{"compound": "SrY₃Fe₄O₁₂", "space_group": "#6", "method": "r2SCAN+U", "ρλ figure of merit along the worst transport axis [×10⁻¹⁶ Ω m²]": 250, "current spin polarization [%]": 3}
{"compound": "SmTbO2Te", "space_group": "I4mm", "method": "r2SCAN", "E_form [eV per atom]": -3.25}
{"compound": "V4Si2C", "space_group": "Pbam", "method": "r2SCAN", "C44 [GPa]": 106, "C55 [GPa]": 141, "C66 [GPa]": 170}
{"compound": "Rb₃LaAs₂O₆", "space_group": "#164", "method": "r2SCAN", "formation energy relative to the convex hull [meV atom⁻¹]": 0.0, "E_coh per atom [eV per atom]": 4.59, "ρ_calc [g/cm3]": 4.44}
{"compound": "PuZnPN", "space_group": "#166", "method": "r2SCAN", "Fermi-level density of states g(E_F) in the presence of SOC [per eV per atom]": 0.52}
{"compound": "Cs₃RbK₂F₆", "space_group": "#12", "method": "r2SCAN + spin-orbit coupling", "r²SCAN energy gap with spin-orbit interaction [eV]": 6.40}
{"compound": "BaAgSb", "space_group": "#109", "method": "r2SCAN+rVV10", "electron effective mass in the ab plane [m₀]": 0.17, "m_e* along c [m₀]": 0.18}
{"compound": "La₂Zn₂Ge", "space_group": "#12", "method": "r2SCAN", "atomic volume [Å^3/atom]": 23.8}
{"compound": "cadmium hydroxychloride", "space_group": "#186", "method": "r2SCAN+rVV10", "electron effective mass in the ab plane [m₀]": 0.33, "m_e* along c [m₀]": 0.32}
{"compound": "BaAlSi", "space_group": "#194", "method": "r2SCAN", "average Bader volume of Ba [Å^3]": 29.4, "average Bader volume of Al [Å^3]": 15.6, "average Bader volume of Si [Å^3]": 38.6}
{"compound": "La2CuPN", "space_group": "P21/m", "method": "r2SCAN", "electric field gradient V_zz at N [×10²¹ V/m²]": 1.33, "η of the EFG at N": 0.48, "absolute value of the nuclear quadrupole coupling constant of nitrogen [MHz]": 0.657, "max. NQR freq. (N) [MHz]": 0.573}
{"compound": "Au2SnTe", "space_group": "P21/m", "method": "r2SCAN+rVV10", "5d-projected electron count per Au site in the occupied bands": 9.7, "normalized first moment of the occupied Au 5d projected density of states about E_F [eV]": -4.59, "5s-projected electron count per Sn site in the occupied bands": 1.7, "normalized first moment of the occupied Sn 5s projected density of states about E_F [eV]": -7.26, "5p-projected electron count per Sn site in the occupied bands": 2.5, "normalized first moment of the occupied Sn 5p projected density of states about E_F [eV]": -3.77}